We ran MACE-MPA-0+D3(BJ) (machine-learned potential) on tetragonal Cs₄CrTe₄ (space group I4̄2m) (remark: without LO-TO splitting) and found that its maximum zone-center phonon frequency (no LO-TO splitting) is 267 1/cm. When Ti5Nb4Ir (space group P4/mmm) is calculated with DFT (r2SCAN) (remark: without LO-TO splitting), the maximum zone-center phonon frequency (no LO-TO splitting) is 299 1/cm. When triclinic C₁₈H₁₄O₂Se₂ (space group P1̄) is calculated with rVV10 (remark: without LO-TO splitting), the maximum zone-center phonon frequency (no LO-TO splitting) is 3104 1/cm. We ran DFT (r2SCAN) on tetragonal Pb₅CdSe₃S₃ (space group P4/mmm) (remark: without LO-TO splitting) and found that its maximum zone-center phonon frequency (no LO-TO splitting) is 204 1/cm. When tetragonal Mg₆SnSiO₂ (space group P4/mmm) is calculated with SevenNet-l3i5 (machine-learned potential) (remark: without LO-TO splitting), the maximum zone-center phonon frequency (no LO-TO splitting) is 464 1/cm. When monoclinic CdAsP (space group C2) is calculated with PET-OMat-S (machine-learned potential) (remark: without LO-TO splitting), the maximum zone-center phonon frequency (no LO-TO splitting) is 426 1/cm. We ran MACE-MPA-0 (machine-learned potential) on rhombohedral Hf₅Al₂C₃ (space group R3̄m) (remark: without LO-TO splitting) and found that its maximum zone-center phonon frequency (no LO-TO splitting) is 574 1/cm. We ran MACE-MPA-0 (machine-learned potential) on monoclinic In₄Al₂NP₅ (space group Pm) (remark: without LO-TO splitting) and found that its maximum zone-center phonon frequency (no LO-TO splitting) is 452 1/cm.